Simulation summary

* CsNO₃-II: r2SCAN electron DOS effective mass 9.5 m_e, effective DOS N_c (T = 300 K) 7.4e+20 cm^-3, energy offset of the second conduction band from the first 0.00 eV, hole DOS effective mass 42 m_e, VB effective density of states at room temperature 6.8e+21 cm^-3, energy separation between the two highest valence bands 0.00 eV